1. Pb4Cu3OsO12 [R3]: DFT (r2SCAN) formation energy -0.93 eV per atom
2. Li5Mn3P4 [Pban]: DFT (r2SCAN) formation energy -0.74 eV per atom
3. Zn2Hf3Ta2O13 [P1]: hybrid DFT (HSE06) formation energy -2.92 eV per atom
4. Rb2LiTl2Cl5 [P4/m]: r2SCAN+rVV10 formation energy -1.78 eV per atom
5. Li5CuSe3 [Imm2]: hybrid DFT (HSE06) formation energy -1.20 eV per atom
6. RbMn2P2H [Cmcm]: DFT (r2SCAN) formation energy -0.59 eV per atom
7. Ti2MnSi2 [C2/m]: DFT (r2SCAN) formation energy -0.63 eV per atom
8. Rb2AgRhCl6 [Fm-3m]: DFT (r2SCAN) formation energy -1.42 eV per atom
9. SrCuF4 [I4/mcm]: DFT-PBE formation energy -2.74 eV per atom
10. CsLi2AsS4 [I-42m]: DFT (r2SCAN) formation energy -0.95 eV per atom
11. Ba2OSe [P4/nmm]: r2SCAN+rVV10 formation energy -2.58 eV per atom
12. UMn4B4 [Immm]: DFT (r2SCAN) formation energy -0.33 eV per atom
13. Ba2Pd3O4Br2 [I4/mmm]: DFT (r2SCAN) formation energy -1.44 eV per atom
14. H5P3O10 [Cm], no spin: r2SCAN+rVV10 formation energy -1.77 eV per atom
15. Zr4Ta3C5H4 [P-3m1]: DFT-PBE formation energy -0.72 eV per atom
16. RbTaF6 [R-3]: DFT (r2SCAN) formation energy -3.52 eV per atom